First-principles data

Task: estimate the LDA on r2SCAN+rVV10 geometries result for the 180-degree domain wall lying in (010) in ferroelectric Pca21 HfO<sub>2</sub> (with the tetragonal pattern reversed and the polar layers shifted by half a cell, at +1% biaxial strain across the polar axis) (remark: not checked against measurements).
Answer: wall energy 417.6 mJ/m² and barrier for the whole wall to move one step (with oxygen staying in its cation tetrahedron) 298.0 mJ/m²

Task: estimate the HSE06 on r2SCAN+rVV10 geometries result for the 180-degree domain wall lying in (100) in ferroelectric Pca21 Hf<sub>0.5</sub>Zr<sub>0.5</sub>O<sub>2</sub> (with the tetragonal pattern kept and the polar layers shifted by half a cell, cations ordered in planes that alternate along c) (remark: not checked against measurements).
Answer: wall energy 353.5 mJ/m²

Task: estimate the DFT (r2SCAN) result for the 180-degree domain wall lying in (010) in ferroelectric Pca21 ZrO<sub>2</sub> (with the tetragonal pattern reversed and the polar layers in register, which is locally Pbca, strained across the polar axis by 0% along a and +1.5% along b) (remark: not checked against measurements).
Answer: wall energy 4.6 mJ/m², barrier for the whole wall to move one step (with oxygen crossing the cation plane) 208.6 mJ/m² and change in polarization across the wall (with oxygen crossing the cation plane) 137.9 μC/cm²